| compound | symmetry | system | theory | remark | result |
|---|---|---|---|---|---|
| lithium gallium tin oxide (LiGaSn2O6) | R3 | - | DFT (r2SCAN) | - | volume 11 Å³/atom |
| molybdenum aluminum gallium antimonide (Mo3AlGa2Sb3) | Fmm2 | -2.4% equibiaxial strain in (100) | PET-OMAD-S (machine-learned potential) | - | energy relative to the unstrained cell 23.95 meV/atom; mean in-plane stress, positive in tension -10.18 GPa |
| Al2As2GaSb | P3m1 | - | sX-LDA | - | volume 24 Å³/atom |
| lanthanum platinum oxide (La2PtO2) | I4/mmm | - | DFT-PBEsol | - | formation energy -2.6 eV/atom |
| Ta-Rh-Al compound TaRhAl | Imma | - | hybrid DFT (HSE06) | - | volume 15 Å³/atom |
| CuGaI4 | I-4 | - | DFT-PBEsol | doubtful | mean lattice thermal conductivity at 300 K 0.456 W/(m K); lattice thermal conductivity along the c axis at 300 K 0.644 W/(m K); mean lattice thermal conductivity at 300 K with a single isotope of each element 0.456 W/(m K) |
| La-Ga-Al compound LaGa6Al | P4/mmm | - | DFT (r2SCAN) | - | volume 20 Å³/atom |
| TiSiO4 | I-4 | - | DFT-PBEsol | - | volume 21 Å³/atom |